Simulation summary

1. β-Si<sub>3</sub>N<sub>4</sub>(0001) surface terminated with 6.0 NH<sub>2</sub> and 6.0 NH per nm², band of the Si-N stretch of NH2 bonded to Si (mixed with the motion of the slab's own bonds; one mode per cell) at the reacting site after the step N-H* + HfCp(NMe2)3 → N-Hf(C5H5)(NMe2)2* + HNMe2, 1.5 nm² supercell: r2SCAN+rVV10 (remark: such values missed their lab check in r2SCAN+rVV10; the product may have lower forms) harmonic vibrational wavenumber ν̃ 855 cm-1